[r2SCAN+rVV10] clean tungsten (110) surface, reaction [CH2O]* + Hf(NMe2)4 → NMe2* + [CH2O]Hf(NMe2)3* (Hf(NMe2)4 = tetrakis(dimethylamido)hafnium) at a full inhibitor layer of trimethoxy(propyl)silane (bound by Si(nPr)(OMe)3 → SiC5H13O2* + CH2O* + ½ H2; 2.0 per nm²), surface cell area 1.48 nm² (remark: an unconfirmed saddle): Bader charge on the reacting W atom in the transition state = 0.60 e, Bader charge on the reacting O atom in the transition state = -1.24 e, Bader charge on the reacting Hf atom in the transition state = 2.46 e, Bader charge on the reacting N atom in the transition state = -1.18 e